## rutile TiO2 codoped with 1 Pb_Ti and 2 Ta_Ti per 8 f.u., lowest-energy arrangement identified, zero stress, space group Cm (No. 8), axes of the ideal rutile cell with a ≤ b
PBEsol on r²SCAN+rVV10 geometries results
remark: not checked against measurements
mean Born effective charge Z*aa of Ta: 6.35 e
mean tantalum dynamical effective charge along the b axis: 6.35 e
average c-axis Born charge of tantalum: 8.32 e
mean Born effective charge Z*aa of Ti: 5.18 e
mean titanium dynamical effective charge along the b axis: 5.18 e
average c-axis Born charge of titanium: 6.13 e

## W(110) (clean surface), reaction C6H6N* + H2 → aniline + H* at a full inhibitor layer of aniline (bound by aniline → C6H6N* + ½ H2; 2.0 per nm²), in-plane cell area 1.48 nm², pressure of the gas 10 Pa
transition-state theory on optB88-vdW//r²SCAN+rVV10 results
remark: r2SCAN+rVV10 missed its lab check on layers' densities and losses
activation energy from the local Arrhenius slope for gaseous product desorption at 250 °C: 2.54 eV
250 °C desorption rate constant of the gaseous product, as log10(k/s⁻¹): -4.2

## amorphous WO3 with 4.1 OH per nm² (a model of tungsten's native oxide), carrying the product of O-H* + MoO2Cl2 → O-MoO2Cl* + HCl, H2 adsorbed, in-plane cell area 1.46 nm², pressure of the gas 10 Pa
transition-state theory on optB88-vdW//r²SCAN+rVV10 results
remark: not checked against measurements; one patch of a glass that a learned potential made; the precursor's own reaction is doubtful
lg θeq for molecular adsorption at 250 °C, with no reactions considered: -7.0

## a shorted capacitor of wurtzite GaN (0001) between W(110) electrodes, 8 cation planes thick, bcc W strained to fit the film, single domain
r²SCAN+rVV10 results
remark: this method missed its lab check; an interface reacted; a band edge is near the Fermi level in r2SCAN+rVV10, so carriers may spill into the film; includes any change in the interface's bonding
change in electron Schottky barrier height on polarization reversal (P away from minus toward the electrode): -1.07 eV
electron barrier change ΔΦn upon switching, scaled to the thick-film limit (polarization away from the electrode minus toward it): -1.02 eV
effective screening length λ: -0.034 Å

## La–Y co-doped polar o-phase Hf0.5Zr0.5O2 (Pca2_1) with La on 3.12% and Y on 3.12% of cation sites, compensated by vacancies on 1.56% of O sites, fully relaxed, one Hf15Zr15LaYO63 special quasirandom structure (SQS), single-domain, x_1 along the long axis and x_3 along P, with P referenced to fluorite
HSE06 results
remark: not checked against measurements
d33: -1.8 pm/V
d31: -3.4 pm/V
d32: -2.5 pm/V
d15: -3.7 pm/V
d24: 6.1 pm/V
d33,f (clamped film, along c): -3.56 pm/V

## CH3C* dissociation into CH3* and C* on the Si-terminated Mo3Si(110) surface
rev-vdW-DF2 results
remark: this method missed its lab check
activation barrier relative to the adsorbed reactant: 1.77 eV

## the gas-phase dissociative electron attachment e⁻ + WF5(NHMe) → WF4(NHMe) + F⁻
PBE0-D3(BJ)//ωB97X-D3(BJ) results
remark: not checked against measurements
Eth (thermochemical, 0 K): 1.12 eV

## supported cluster of 4 palladium atoms on bare β-Mo2N(001), no chemical reaction with the support
r²SCAN+rVV10 results
remark: this method missed its lab check; the slab's magnetism may be an artefact
energy of the heaped or upright form less the flat-lying form: 2.12 eV